When Al1 Ga1 Pd1 in I4mm, tetragonal is calculated with DFT-LDA (remark: doubtful: it includes the strain energy of another functional's geometry), the formation enthalpy is -0.5 eV atom⁻¹.

When Pd3 V1 in P63/mmc, hexagonal is calculated with HSE06 hybrid DFT (remark: doubtful: it includes the strain energy of another functional's geometry), the formation enthalpy is -0.4 eV atom⁻¹.

When Fe5 Si4 W1 in P4/mmm, tetragonal is calculated with MS-B86bl (remark: doubtful: it includes the strain energy of another functional's geometry), the formation enthalpy is -0.4 eV atom⁻¹.

When Al1 Bi1 Se1 in P21/m, monoclinic is calculated with rVV10, the formation enthalpy is -0.4 eV atom⁻¹.

When Cd1 Hg3 S4 in P-43m, cubic is calculated with mBEEF, the formation enthalpy is -0.3 eV atom⁻¹.

When Ga3 In1 Se2 Te2 in Cm, monoclinic is calculated with MS0 (remark: doubtful: it includes the strain energy of another functional's geometry), the formation enthalpy is -0.4 eV atom⁻¹.

We ran r2SCAN+D3(BJ) on Cu2PS4 in I-42m and found that its formation enthalpy is -0.4 eV atom⁻¹.

When Pd1 Sc6 Si2 in P-62m, hexagonal is calculated with DFT (PBEsol), the formation enthalpy is -0.6 eV atom⁻¹.

When N1 Ni2 Sn2 Sr2 in C2/m, monoclinic is calculated with r2SCAN+rVV10, the formation enthalpy is -0.6 eV atom⁻¹.

When Cs4CaF5 in I4/m is calculated with r2SCAN meta-GGA, the formation enthalpy is -3.0 eV atom⁻¹.

We ran r2SCAN meta-GGA on KRbSn2SO2 in C2/m and found that its formation enthalpy is -1.3 eV atom⁻¹.

When As4 Bi3 Sb1 Se4 in Cm, monoclinic is calculated with r2SCAN+D3(BJ), the formation enthalpy is -0.1 eV atom⁻¹.

We ran WC on Ag1 Ba1 Cr1 Te3 in P21/m, monoclinic (remark: doubtful: it includes the strain energy of another functional's geometry) and found that its formation enthalpy is -0.7 eV atom⁻¹.

When Co2 Si4 Zr3 in C2/m, monoclinic is calculated with HSE06 hybrid DFT, the formation enthalpy is -0.8 eV atom⁻¹.

We ran DFT (PBEsol) on Cu4Si in I4/m and found that its formation enthalpy is -0.1 eV atom⁻¹.

We ran r2SCAN-L on C1 Nb1 Se2 Ta1 in Cm, monoclinic (remark: doubtful: it includes the strain energy of another functional's geometry) and found that its formation enthalpy is -0.9 eV atom⁻¹.